Calculated properties

- SiMe2(NMe2)2 adsorbed on α-cristobalite SiO2(101) with 4.9 Si-CH3 per nm², coverage 0.61 per nm², intact: r2SCAN+rVV10 slab deformation energy 0.05 eV, ΔE$_{def}$ of the adsorbate 0.03 eV, interaction energy of the deformed adsorbate and surface -0.57 eV, nonlocal dispersion component of E$_{ads}$ -0.43 eV